First-principles data

periodic stack of TiO₂ and SnO₂ (110) layers sharing one rutile lattice, repeated bilayers of 1 and 3 cation planes, free of stress, Pm symmetry, axes follow the ideal rutile cell, labeled so that a ≤ b by r2SCAN+rVV10 (remark: this method missed its lab check; undoped rutile TiO2 comes out much too soft) → soft-mode frequency along a 245 cm-1, soft-mode frequency along b 245 cm-1, soft-mode frequency along c 68 cm-1, soft-mode share of the ionic permittivity along a 0.25, soft-mode share of the ionic permittivity along b 0.25, soft-mode share of the ionic permittivity along c 0.42
8-formula-unit CaTiO₃ perovskite supercell with 5 Hf substituted for Ti, one special quasirandom structure, stress-free, space group P1, pseudo-cubic axes ordered a ≤ b ≤ c by DFT-LDA (remark: the same calculation in r2SCAN+rVV10 missed its lab check; the cell is polar, so this may be a frozen ferroelectric's response) → soft-mode frequency along a 93 cm-1, soft-mode frequency along b 193 cm-1, soft-mode frequency along c 122 cm-1, soft-mode share of the ionic permittivity along a 0.12, soft-mode share of the ionic permittivity along b 0.13, soft-mode share of the ionic permittivity along c 0.08
perovskite-type CaHfO₃, epitaxial (001) film, +3% in-plane biaxial strain, P21/m symmetry, axes apc ≤ bpc by GGA-PBEsol (remark: the same calculation in r2SCAN+rVV10 missed its lab check; r2SCAN+rVV10 missed a lab check of how strain shifts anatase's soft mode) → soft-mode frequency along a 92 cm-1, soft-mode frequency along b 56 cm-1, soft-mode frequency along c 153 cm-1, soft-mode share of the ionic permittivity along a 0.42, soft-mode share of the ionic permittivity along b 0.78, soft-mode share of the ionic permittivity along c 0.17
Gd-doped rutile TiO₂ with 2 Gd replacing Ti and 1 O vacancy per 16 formula units, space group P1, lowest-energy configuration sampled, fully relaxed at zero pressure, a ≤ b in the parent rutile frame by r2SCAN+rVV10 (remark: this method missed its lab check; the rutile cell is partly reconstructed; the rutile cell can't hold a distortion that may lower it; the cell is polar, so this may be a frozen ferroelectric's response; undoped rutile TiO2 comes out much too soft) → soft-mode frequency along a 40 cm-1, soft-mode frequency along b 40 cm-1, soft-mode frequency along c 58 cm-1, soft-mode share of the ionic permittivity along a 0.12, soft-mode share of the ionic permittivity along b 0.14, soft-mode share of the ionic permittivity along c 0.22
anatase TiO2 with 2 In for Ti and 2 Sb for Ti in 8 formula units, lowest arrangement found, stress-free, space group P2221, the ideal anatase cell's axes a ≤ b by r2SCAN+rVV10 (remark: this method missed its lab check) → soft-mode frequency along a 234 cm-1, soft-mode frequency along b 234 cm-1, soft-mode frequency along c 334 cm-1, soft-mode share of the ionic permittivity along a 0.12, soft-mode share of the ionic permittivity along b 0.12, soft-mode share of the ionic permittivity along c 0.20
perovskite-type SmAlO₃, orthorhombic Pnma, fully relaxed, pseudocubic setting with a ≤ b ≤ c by DFT-LDA (remark: the same calculation in r2SCAN+rVV10 missed its lab check) → soft-mode frequency along a 212 cm-1, soft-mode frequency along b 202 cm-1, soft-mode frequency along c 202 cm-1, soft-mode share of the ionic permittivity along a 0.65, soft-mode share of the ionic permittivity along b 0.35, soft-mode share of the ionic permittivity along c 0.35
rutile TiO₂ codoped with 1 Mg_Ti and 2 Ta_Ti per 8 f.u., lowest-energy configuration found, zero stress, space group Imm2, ideal rutile axes a ≤ b by r2SCAN+rVV10 (remark: this method missed its lab check; functionals disagree on how polar it is; the cell is polar, so this may be a frozen ferroelectric's response; undoped rutile TiO2 comes out much too soft) → soft-mode frequency along a 79 cm-1, soft-mode frequency along b 79 cm-1, soft-mode frequency along c 83 cm-1, soft-mode share of the ionic permittivity along a 0.39, soft-mode share of the ionic permittivity along b 0.39, soft-mode share of the ionic permittivity along c 0.11
rutile TiO₂ codoped with 1 Ga_Ti and 1 P_Ti per 8 f.u., space group P1, lowest-energy configuration sampled, fully relaxed at zero pressure, a ≤ b in the parent rutile frame by GGA-PBEsol (remark: the same calculation in r2SCAN+rVV10 missed its lab check; functionals give different space groups; the cell is polar, so this may be a frozen ferroelectric's response; undoped rutile TiO2 comes out much too soft) → soft-mode frequency along a 83 cm-1, soft-mode frequency along b 83 cm-1, soft-mode frequency along c 133 cm-1, soft-mode share of the ionic permittivity along a 0.13, soft-mode share of the ionic permittivity along b 0.38, soft-mode share of the ionic permittivity along c 0.37
perovskite CaTiO3, (110) film at +2% biaxial strain, space group Pna21, pseudocubic axes a ≤ b by r2SCAN+rVV10 (remark: this method missed its lab check; the cell is polar, so this may be a frozen ferroelectric's response; r2SCAN+rVV10 missed a lab check of how strain shifts anatase's soft mode) → soft-mode frequency along a 99 cm-1, soft-mode frequency along b 99 cm-1, soft-mode frequency along c 138 cm-1, soft-mode share of the ionic permittivity along a 0.51, soft-mode share of the ionic permittivity along b 0.51, soft-mode share of the ionic permittivity along c 0.40
perovskite SrTiO₃ with 1 Zn_Ti and 2 Nb_Ti substitutions in 8 formula units, zero-stress geometry in P4, lowest-energy atomic arrangement found, axes chosen so that apc ≤ bpc ≤ cpc by DFT-LDA (remark: the same calculation in r2SCAN+rVV10 missed its lab check; functionals give different space groups; the cell is polar, so this may be a frozen ferroelectric's response; omits the quantum motion that keeps real SrTiO3 non-polar) → soft-mode frequency along a 69 cm-1, soft-mode frequency along b 69 cm-1, soft-mode frequency along c 130 cm-1, soft-mode share of the ionic permittivity along a 0.79, soft-mode share of the ionic permittivity along b 0.79, soft-mode share of the ionic permittivity along c 0.34
Ga-doped rutile TiO₂ with 2 Ga replacing Ti and 1 O vacancy per 8 formula units, most stable candidate in the search, (101) layer of P1 symmetry locked in plane to the SnO₂ lattice, rutile prototype axes by DFT-LDA (remark: the same calculation in r2SCAN+rVV10 missed its lab check; for one orientation of the dopants; the cell is polar, so this may be a frozen ferroelectric's response; r2SCAN+rVV10 missed a lab check of how strain shifts anatase's soft mode; undoped rutile TiO2 comes out much too soft) → soft-mode frequency along a 74 cm-1, soft-mode frequency along b 74 cm-1, soft-mode frequency along c 104 cm-1, soft-mode share of the ionic permittivity along a 0.26, soft-mode share of the ionic permittivity along b 0.19, soft-mode share of the ionic permittivity along c 0.38
perovskite-type SrZrO₃, (001)-oriented film under +2% biaxial strain, Pnma phase, pseudocubic axes with a ≤ b by DFT-LDA (remark: the same calculation in r2SCAN+rVV10 missed its lab check; r2SCAN+rVV10 missed a lab check of how strain shifts anatase's soft mode) → soft-mode frequency along a 129 cm-1, soft-mode frequency along b 129 cm-1, soft-mode frequency along c 113 cm-1, soft-mode share of the ionic permittivity along a 0.29, soft-mode share of the ionic permittivity along b 0.29, soft-mode share of the ionic permittivity along c 0.13
anatase TiO₂ supercell of 8 formula units with 2 Ti replaced by La and 1 O vacancy, lowest-energy configuration found, zero stress, space group P1, axes of the ideal anatase cell with a ≤ b by DFT-LDA (remark: the same calculation in r2SCAN+rVV10 missed its lab check; the anatase cell is probably only metastable; the anatase cell is partly reconstructed) → soft-mode frequency along a 215 cm-1, soft-mode frequency along b 646 cm-1, soft-mode frequency along c 392 cm-1, soft-mode share of the ionic permittivity along a 0.13, soft-mode share of the ionic permittivity along b 0.10, soft-mode share of the ionic permittivity along c 0.10
RP-type layered perovskite Sr₄Ti₃O₁₀, (001) film at +3% biaxial strain, space group Aea2, the ideal Ruddlesden-Popper cell's axes a ≤ b by DFT-LDA (remark: the same calculation in r2SCAN+rVV10 missed its lab check; the Ruddlesden-Popper cell can't hold tilts that may lower it; the cell is polar, so this may be a frozen ferroelectric's response; r2SCAN+rVV10 missed a lab check of how strain shifts anatase's soft mode) → soft-mode frequency along a 136 cm-1, soft-mode frequency along b 136 cm-1, soft-mode frequency along c 180 cm-1, soft-mode share of the ionic permittivity along a 0.15, soft-mode share of the ionic permittivity along b 0.15, soft-mode share of the ionic permittivity along c 0.21
RP-type layered perovskite Sr₂HfO₄, +2% biaxially strained (001) film, P42/ncm structure, axes as in the high-symmetry RP parent cell, a ≤ b by GGA-PBEsol (remark: the same calculation in r2SCAN+rVV10 missed its lab check; r2SCAN+rVV10 missed a lab check of how strain shifts anatase's soft mode) → soft-mode frequency along a 162 cm-1, soft-mode frequency along b 162 cm-1, soft-mode frequency along c 152 cm-1, soft-mode share of the ionic permittivity along a 0.38, soft-mode share of the ionic permittivity along b 0.38, soft-mode share of the ionic permittivity along c 0.27
8-formula-unit SrTiO₃ perovskite supercell with 1 Cd substituted for Sr, stress-free, space group C2, pseudocubic axes a ≤ b ≤ c by GGA-PBEsol (remark: the same calculation in r2SCAN+rVV10 missed its lab check; functionals disagree on whether it's polar; the cell is polar, so this may be a frozen ferroelectric's response; omits the quantum motion that keeps real SrTiO3 non-polar) → soft-mode frequency along a 55 cm-1, soft-mode frequency along b 75 cm-1, soft-mode frequency along c 75 cm-1, soft-mode share of the ionic permittivity along a 0.63, soft-mode share of the ionic permittivity along b 0.11, soft-mode share of the ionic permittivity along c 0.11
Al-substituted rutile TiO₂ with interstitial hydrogen (8-f.u. supercell, 1 Al_Ti, 1 H_i), space group P1, lowest-energy configuration sampled, fully relaxed at zero pressure, a ≤ b in the parent rutile frame by DFT-LDA (remark: the same calculation in r2SCAN+rVV10 missed its lab check; undoped rutile TiO2 comes out much too soft) → soft-mode frequency along a 47 cm-1, soft-mode frequency along b 47 cm-1, soft-mode frequency along c 110 cm-1, soft-mode share of the ionic permittivity along a 0.32, soft-mode share of the ionic permittivity along b 0.36, soft-mode share of the ionic permittivity along c 0.21
anatase TiO₂ with 1 Ti replaced by Hf in a supercell of 8 formula units, (101) film at +2% biaxial strain, space group P1, the ideal anatase cell's axes by DFT-LDA (remark: the same calculation in r2SCAN+rVV10 missed its lab check; the cell is polar, so this may be a frozen ferroelectric's response; r2SCAN+rVV10 missed a lab check of how strain shifts anatase's soft mode) → soft-mode frequency along a 122 cm-1, soft-mode frequency along b 26 cm-1, soft-mode frequency along c 288 cm-1, soft-mode share of the ionic permittivity along a 0.13, soft-mode share of the ionic permittivity along b 0.64, soft-mode share of the ionic permittivity along c 0.25
MgO in the rock-salt structure, epitaxial (001) film, +2% in-plane biaxial strain, I4/mmm symmetry, axes apc ≤ bpc by DFT-LDA (remark: the same calculation in r2SCAN+rVV10 missed its lab check; r2SCAN+rVV10 missed a lab check of how strain shifts anatase's soft mode) → soft-mode frequency along a 349 cm-1, soft-mode frequency along b 349 cm-1, soft-mode frequency along c 458 cm-1, soft-mode share of the ionic permittivity along a 1, soft-mode share of the ionic permittivity along b 1, soft-mode share of the ionic permittivity along c 1
rock-salt MgO with 4 Be for Mg in 16 formula units, one quasi-random cell, stress-free, space group P1, pseudocubic axes a ≤ b ≤ c by GGA-PBEsol (remark: the same calculation in r2SCAN+rVV10 missed its lab check) → soft-mode frequency along a 383 cm-1, soft-mode frequency along b 383 cm-1, soft-mode frequency along c 424 cm-1, soft-mode share of the ionic permittivity along a 0.08, soft-mode share of the ionic permittivity along b 0.10, soft-mode share of the ionic permittivity along c 0.07
Gd/F co-substituted anatase TiO₂ with 1 Gd on the Ti sublattice and 1 F on the O sublattice per 8 f.u., configuration: lowest energy found, stress: zero, space group: Cm, axes: ideal anatase with a ≤ b by GGA-PBEsol (remark: the same calculation in r2SCAN+rVV10 missed its lab check; the cell is polar, so this may be a frozen ferroelectric's response) → soft-mode frequency along a 127 cm-1, soft-mode frequency along b 36 cm-1, soft-mode frequency along c 329 cm-1, soft-mode share of the ionic permittivity along a 0.16, soft-mode share of the ionic permittivity along b 0.68, soft-mode share of the ionic permittivity along c 0.13
SrTiO₃ (perovskite, 8 f.u. cell, 3 Y in place of Sr, 3 Al in place of Ti), one special quasirandom structure, stress-free, space group P1, pseudo-cubic axes ordered a ≤ b ≤ c by r2SCAN+rVV10 (remark: this method missed its lab check; the cell is polar, so this may be a frozen ferroelectric's response; omits the quantum motion that keeps real SrTiO3 non-polar) → soft-mode frequency along a 91 cm-1, soft-mode frequency along b 62 cm-1, soft-mode frequency along c 207 cm-1, soft-mode share of the ionic permittivity along a 0.36, soft-mode share of the ionic permittivity along b 0.16, soft-mode share of the ionic permittivity along c 0.13
perovskite-type CdZrO₃, unstressed R3c structure, pseudo-cubic axes ordered a ≤ b ≤ c by r2SCAN+rVV10 (remark: this method missed its lab check) → soft-mode frequency along a 116 cm-1, soft-mode frequency along b 116 cm-1, soft-mode frequency along c 116 cm-1, soft-mode share of the ionic permittivity along a 0.10, soft-mode share of the ionic permittivity along b 0.10, soft-mode share of the ionic permittivity along c 0.11
anatase TiO₂ with 1 Ti replaced by Zr in a supercell of 8 formula units, (101) film at +2% biaxial strain, space group P1, the ideal anatase cell's axes by GGA-PBEsol (remark: the same calculation in r2SCAN+rVV10 missed its lab check; the cell is polar, so this may be a frozen ferroelectric's response; r2SCAN+rVV10 missed a lab check of how strain shifts anatase's soft mode) → soft-mode frequency along a 108 cm-1, soft-mode frequency along b 123 cm-1, soft-mode frequency along c 123 cm-1, soft-mode share of the ionic permittivity along a 0.28, soft-mode share of the ionic permittivity along b 0.34, soft-mode share of the ionic permittivity along c 0.11